Simulation summary

Formula & Symmetry & System & Theory & Result \\
\hline
In$_{2}$CoZr$_{6}$ & P$\bar{6}$2m & substitutional magnesium impurity at the indium site (Mg$_{\mathrm{In}}$), x_Mg = 16.7% & r2SCAN & unit-cell parameter a 8.121 Å; c-axis lattice parameter 3.386 Å; average distance from the dopant site to its 11 nearest neighbors 3.129 Å; change in average atomic volume -0.119 % \\
orthorhombic germanium selenide & - & substitutional niobium impurity at the germanium site (Nb$_{\mathrm{Ge}}$), x_Nb = 12.5% & r2SCAN+rVV10 & unit-cell parameter a 10.45 Å; unit-cell edge length b 3.780 Å; c-axis lattice parameter 4.627 Å; average distance from the dopant site to its 3 nearest neighbors 2.578 Å; change in average atomic volume -3.454 % \\
In$_{2}$MgSr$_{2}$ & P4/mbm & - & r2SCAN & unit-cell parameter a 8.010 Å; c-axis lattice parameter 5.209 Å \\
In$_{4}$N$_{2}$PAs & P1 & - & r2SCAN & unit-cell parameter a 3.858 Å; unit-cell edge length b 6.698 Å; c-axis lattice parameter 6.848 Å \\
Al$_{6}$CuPt & P4/mmm & substitutional gallium impurity at the aluminum site (Ga$_{\mathrm{Al}}$) (site 1 of 3), 1/24 substitution & r2SCAN & unit-cell parameter a 3.954 Å; c-axis lattice parameter 7.639 Å; average distance from the dopant site to its 12 nearest neighbors 2.852 Å; change in average atomic volume 0.155 % \\
NbHf$_{2}$Sc$_{3}$N$_{6}$ & C2/m & - & r2SCAN & unit-cell parameter a 5.484 Å; unit-cell edge length b 9.499 Å; c-axis lattice parameter 5.512 Å; density ρ 8.201 g/cc; average nearest-neighbor distance ⟨d$_{NN}$⟩ 2.228 Å; interaxial angle β in the conventional cell 109.4 deg \\
baddeleyite-type titanium dioxide & P2$_{1}$/c & substitutional yttrium impurity at the titanium site (Y$_{\mathrm{Ti}}$), 1/8 substitution & PBEsol & unit-cell parameter a 4.886 Å; unit-cell edge length b 4.925 Å; c-axis lattice parameter 5.088 Å; average distance from the dopant site to its 7 nearest neighbors 2.213 Å; change in average atomic volume 5.405 % \\
Ru$_{3}$WTi$_{4}$ & P4/mmm & - & r2SCAN & unit-cell parameter a 3.077 Å; c-axis lattice parameter 12.49 Å; density ρ 9.527 g/cc; average nearest-neighbor distance ⟨d$_{NN}$⟩ 2.667 Å; closest atom–atom distance 2.648 Å \\
orthorhombic tungsten diphosphide & - & substitutional lithium impurity at the tungsten site (Li$_{\mathrm{W}}$), x_Li = 8.33% & r2SCAN & unit-cell parameter a 3.171 Å; unit-cell edge length b 11.23 Å; c-axis lattice parameter 4.999 Å; average distance from the dopant site to its 7 nearest neighbors 2.532 Å; change in average atomic volume 0.364 % \\
Zr$_{2}$S$_{3}$ & R$\bar{3}$ & substitutional scandium impurity at the zirconium site (Sc$_{\mathrm{Zr}}$) (site 2 of 3), 1/16 substitution & r2SCAN & unit-cell parameter a 6.288 Å; c-axis lattice parameter 18.53 Å; average distance from the dopant site to its 6 nearest neighbors 2.583 Å; change in average atomic volume 0.232 % \\
In$_{2}$AsSb & Pmc2$_{1}$ & - & r2SCAN & unit-cell parameter a 4.467 Å; unit-cell edge length b 7.741 Å; c-axis lattice parameter 7.353 Å; density ρ 5.569 g/cc; average nearest-neighbor distance ⟨d$_{NN}$⟩ 2.698 Å; closest atom–atom distance 2.650 Å \\
In$_{4}$NP$_{3}$ & Pmm2 & substitutional silicon impurity at the nitrogen site (Si$_{\mathrm{N}}$), 1/4 substitution & r2SCAN & unit-cell parameter a 4.054 Å; unit-cell edge length b 8.140 Å; c-axis lattice parameter 5.721 Å; average distance from the dopant site to its 4 nearest neighbors 2.572 Å; change in average atomic volume 3.399 % \\